Q: What does r2SCAN+rVV10 give for rhombohedral K2HgNpCl6 (space group R3, No. 146)?
A: The effective density of states at the valence band edge at 300 K is 1.7e+20 cm^-3, the energy separation to the next valence band of the same spin is 0.17 eV and the ΔE to VB top of opposite spin is 0.16 eV.

Task: estimate the r2SCAN+U result for triclinic nickel manganite (space group P1, No. 1).
Answer: effective density of states at the valence band edge at 300 K 8.2e+19 cm^-3, energy separation to the next valence band of the same spin 0.06 eV and ΔE to VB top of opposite spin 0.98 eV

Task: estimate the r2SCAN+rVV10 result for C5H6O6U (space group P21/c).
Answer: effective density of states at the valence band edge at 300 K 1.5e+21 cm^-3 and valence-band separation E_v1 − E_v2 0.00 eV

Task: estimate the r2SCAN+U result for rhombohedral BaZnFe6O11 (space group R-3m, No. 166).
Answer: effective density of states at the valence band edge at 300 K 1.7e+20 cm^-3, energy separation to the next valence band of the same spin 0.02 eV and ΔE to VB top of opposite spin 0.50 eV

Task: estimate the DFT (r2SCAN) result for trigonal Eu2H3I (space group P-3m1, No. 164).
Answer: effective density of states at the valence band edge at 300 K 3.5e+18 cm^-3, energy separation to the next valence band of the same spin 0.61 eV and ΔE to VB top of opposite spin 2.07 eV

Q: What does DFT (r2SCAN) give for TaSBr (space group F-43m)?
A: The effective density of states at the valence band edge at 300 K is 3.9e+20 cm^-3, the energy separation to the next valence band of the same spin is 0.12 eV and the ΔE to VB top of opposite spin is 0.52 eV.

Task: estimate the r2SCAN+U+rVV10 result for triclinic KBaFe2Br8 (space group P1, No. 1).
Answer: effective density of states at the valence band edge at 300 K 5.2e+20 cm^-3, energy separation to the next valence band of the same spin 0.69 eV and ΔE to VB top of opposite spin 0.57 eV

Task: estimate the r2SCAN+U result for rhombohedral CoMoF6 (space group R-3, No. 148).
Answer: effective density of states at the valence band edge at 300 K 2.6e+20 cm^-3, energy separation to the next valence band of the same spin 0.00 eV and ΔE to VB top of opposite spin 1.61 eV

Q: What does DFT (r2SCAN) give for rhombohedral RaRhF6 (space group R-3m, No. 166)?
A: The effective density of states at the valence band edge at 300 K is 3.2e+20 cm^-3, the energy separation to the next valence band of the same spin is 0.02 eV and the ΔE to VB top of opposite spin is 0.29 eV.

Task: estimate the r2SCAN+U result for monoclinic Na4NiRhO6 (space group C2, No. 5).
Answer: effective density of states at the valence band edge at 300 K 4.6e+20 cm^-3, energy separation to the next valence band of the same spin 0.10 eV and ΔE to VB top of opposite spin 0.22 eV

Task: estimate the r2SCAN+U result for triclinic MgTi3V5O16 (space group P1, No. 1).
Answer: effective density of states at the valence band edge at 300 K 9.7e+20 cm^-3, energy separation to the next valence band of the same spin 0.05 eV and ΔE to VB top of opposite spin 2.08 eV

Q: What does r2SCAN+U give for orthorhombic Li5VO(PO4)2 (space group Ibam, No. 72)?
A: The effective density of states at the valence band edge at 300 K is 6.6e+20 cm^-3, the energy separation to the next valence band of the same spin is 0.00 eV and the ΔE to VB top of opposite spin is 1.99 eV.

Task: estimate the r2SCAN+rVV10 result for monoclinic Tl2Ce2MnS6 (space group C2/m, No. 12).
Answer: effective density of states at the valence band edge at 300 K 2.9e+20 cm^-3, energy separation to the next valence band of the same spin 0.00 eV and ΔE to VB top of opposite spin 0.37 eV

Q: What does r2SCAN+rVV10 give for monoclinic RbMgPdCl6 (space group C2, No. 5)?
A: The effective density of states at the valence band edge at 300 K is 4.6e+20 cm^-3, the energy separation to the next valence band of the same spin is 0.99 eV and the ΔE to VB top of opposite spin is 0.97 eV.

Task: estimate the r2SCAN+U result for cubic La2Mn2O7 (space group Fd-3m, No. 227).
Answer: effective density of states at the valence band edge at 300 K 1.8e+21 cm^-3, energy separation to the next valence band of the same spin 0.00 eV and ΔE to VB top of opposite spin 0.11 eV

Q: What does r2SCAN+rVV10 give for orthorhombic Ba2ZnPuS5 (space group Cmc2_1, No. 36)?
A: The effective density of states at the valence band edge at 300 K is 1.1e+20 cm^-3, the energy separation to the next valence band of the same spin is 0.00 eV and the ΔE to VB top of opposite spin is 0.20 eV.

Q: What does DFT (r2SCAN) give for trigonal Eu3MgTa2O9 (space group P-3m1, No. 164)?
A: The effective density of states at the valence band edge at 300 K is 2.8e+21 cm^-3 and the energy separation to the next valence band of the same spin is 0.00 eV.

Q: What does r2SCAN+U give for orthorhombic Bi12FeO20 (space group I222, No. 23)?
A: The effective density of states at the valence band edge at 300 K is 3.1e+20 cm^-3, the energy separation to the next valence band of the same spin is 0.01 eV and the ΔE to VB top of opposite spin is 0.08 eV.

Task: estimate the r2SCAN+U result for orthorhombic TlCaVF6 (space group Imma, No. 74).
Answer: effective density of states at the valence band edge at 300 K 3.6e+20 cm^-3, energy separation to the next valence band of the same spin 0.10 eV and ΔE to VB top of opposite spin 2.20 eV

Q: What does r2SCAN+U+rVV10 give for trigonal CsLiMnCl6 (space group P312, No. 149)?
A: The effective density of states at the valence band edge at 300 K is 8.9e+20 cm^-3, the energy separation to the next valence band of the same spin is 0.00 eV and the ΔE to VB top of opposite spin is 0.01 eV.

Q: What does DFT (r2SCAN) give for monoclinic Eu2AlH7 (space group C2/c, No. 15)?
A: The effective density of states at the valence band edge at 300 K is 7.7e+20 cm^-3, the energy separation to the next valence band of the same spin is 0.00 eV and the ΔE to VB top of opposite spin is 2.72 eV.

Q: What does r2SCAN+U+rVV10 give for monoclinic CsKVCl6 (space group Cm, No. 8)?
A: The effective density of states at the valence band edge at 300 K is 7.1e+19 cm^-3, the energy separation to the next valence band of the same spin is 0.45 eV and the ΔE to VB top of opposite spin is 0.48 eV.

Task: estimate the DFT (r2SCAN) result for monoclinic Ca2YTcO6 (space group P2_1/c, No. 14).
Answer: effective density of states at the valence band edge at 300 K 2e+20 cm^-3, energy separation to the next valence band of the same spin 0.00 eV and ΔE to VB top of opposite spin 1.84 eV

Q: What does DFT (r2SCAN) give for triclinic SrBi15Ti12O48 (space group P1, No. 1)?
A: The effective density of states at the valence band edge at 300 K is 9.4e+19 cm^-3, the energy separation to the next valence band of the same spin is 0.03 eV and the ΔE to VB top of opposite spin is 0.03 eV.